Task: estimate the r2SCAN result for the (011) surface of BaMgPt2O6 (space group Pnma) (remark: may be polar).
Answer: surface energy 1.28 J/m^2

Task: estimate the r2SCAN result for the Al4 Ir3 Os1(110) surface (space group P4/mmm).
Answer: surface energy 2.47 J/m^2

Q: What does Boltzmann equation in the hybrid HSE06 give for Cr2 O5 Sr3 (space group Immm) (temperature: 300)?
A: The HSE06 average phonon linewidth-to-frequency ratio at 300 K is 1.9 % and the ratio of coherences' conductivity κ_C to total lattice thermal conductivity at 300 K (Boltzmann equation, HSE06) is 4.84 %.

Task: estimate the r2SCAN result for F4 Lu1 Rb1 (space group Cmcm).
Answer: elastic shear modulus 18 GPa and Young's modulus E 45 GPa

Q: What does HSE06+D3 give for P4 Se5 (space group Pna21)?
A: The magnetic moment is 0.00 Bohr magnetons per atom.

Q: What does r²SCAN+U give for Al1 F2 O6 V3 (space group Pmmn)?
A: The formation energy per atom is -2.84 eV/atom.

Q: What does Boltzmann equation in r²SCAN give for O4 Sb1 Sc1 (space group P2/c) (temperature: 300)?
A: The Tr(κ_L)/3 (r2SCAN, T = 300 K) is 15.9 W/(m K), the lattice thermal conductivity along the least conductive direction at 300 K (BTE, r2SCAN) is 14.57 W/(m K), the max/min LTC anisotropy at 300 K (DFT-r2SCAN + BTE) is 1.24, the mean relative phonon linewidth at 300 K (BTE, r2SCAN) is 1.01 % and the ratio of coherence conductivity κ_c to total lattice thermal conductivity κ_L at 300 K (BTE with the r2SCAN functional) is 2.07 %.

Task: estimate the HSE06+D3 result for MoSe2 (space group P63/mmc).
Answer: cell volume per atom 18.8 Å^3/atom